Within r2SCAN+rVV10, amorphous germanium titanium oxide (Ge0.56Ti0.44O2) (remark: a learned potential made the glass) is found to have a mean Born charge (Ge) of 3.74 e, a mean Born charge (O) of -2.05 e and a mean Born charge (Ti) of 4.59 e. Within r2SCAN+rVV10, amorphous SiCaON (36.2 at.% Si, 4.5 at.% Ca, 24.3 at.% O and 35 at.% N) (remark: a learned potential made the glass) is found to have a mean Born charge (Ca) of 2.44 e, a mean Born charge (N) of -2.26 e, a mean Born charge (O) of -1.94 e and a mean Born charge (Si) of 3.19 e. amorphous silicon potassium phosphorus oxide (K/(Si+K+P) = 0.3, P/(Si+K+P) = 0.13) was studied in r2SCAN+rVV10 (remark: a learned potential made the glass), where its mean Born charge (K) equals 1.18 e, its mean Born charge (O) equals -1.56 e, its mean Born charge (P) equals 3.20 e and its mean Born charge (Si) equals 3.09 e. amorphous SiZrON (34.3 at.% Si, 5.6 at.% Zr, 20.4 at.% O and 39.6 at.% N) was studied in r2SCAN+rVV10 (remark: a learned potential made the glass), where its mean Born charge (N) equals -2.46 e, its mean Born charge (O) equals -2.07 e, its mean Born charge (Si) equals 3.34 e and its mean Born charge (Zr) equals 4.51 e. an amorphous solid of 66.8% SiO2, 33.2% Li2O by moles was studied in r2SCAN+rVV10 (remark: a learned potential made the glass), where its mean Born charge (Li) equals 1.05 e, its mean Born charge (O) equals -1.64 e and its mean Born charge (Si) equals 3.05 e. Within r2SCAN+rVV10, amorphous Si62B21Zr17 oxide (remark: a learned potential made the glass) is found to have a mean Born charge (B) of 2.29 e, a mean Born charge (O) of -1.74 e, a mean Born charge (Si) of 3.36 e and a mean Born charge (Zr) of 4.31 e. Within r2SCAN+rVV10, amorphous HfSiON (22.4 at.% Hf, 13.8 at.% Si, 46.6 at.% O and 17.2 at.% N) (remark: a learned potential made the glass) is found to have a mean Born charge (Hf) of 4.72 e, a mean Born charge (N) of -2.68 e, a mean Born charge (O) of -2.30 e and a mean Born charge (Si) of 3.45 e. Within r2SCAN+rVV10, amorphous IZO (In:Zn = 56:44) (remark: a learned potential made the glass) is found to have a mean Born charge (In) of 3.19 e, a mean Born charge (O) of -2.12 e and a mean Born charge (Zn) of 2.12 e. Within r2SCAN+rVV10, amorphous In–Te–Se (17 at.% In, 75 at.% Te and 8 at.% Se) (remark: a learned potential made the glass) is found to have a mean Born charge (In) of 2.92 e, a mean Born charge (Se) of -2.08 e and a mean Born charge (Te) of -0.41 e. Within r2SCAN+rVV10, amorphous SiCaON (31.7 at.% Si, 10 at.% Ca, 28 at.% O and 30.3 at.% N) (remark: a learned potential made the glass) is found to have a mean Born charge (Ca) of 2.42 e, a mean Born charge (N) of -2.27 e, a mean Born charge (O) of -1.96 e and a mean Born charge (Si) of 3.13 e. Within r2SCAN+rVV10, amorphous Hf65Mg27Sr8 oxynitride with 6% N (remark: a learned potential made the glass) is found to have a mean Born charge (Hf) of 4.72 e, a mean Born charge (Mg) of 2.10 e, a mean Born charge (N) of -2.91 e, a mean Born charge (O) of -2.37 e and a mean Born charge (Sr) of 2.60 e. amorphous tantalum hafnium silicon oxide (Hf/(Ta+Hf+Si) = 0.17, Si/(Ta+Hf+Si) = 0.05) was studied in r2SCAN+rVV10 (remark: a learned potential made the glass), where its mean Born charge (Hf) equals 5.42 e, its mean Born charge (O) equals -2.45 e, its mean Born charge (Si) equals 4.01 e and its mean Born charge (Ta) equals 6.07 e.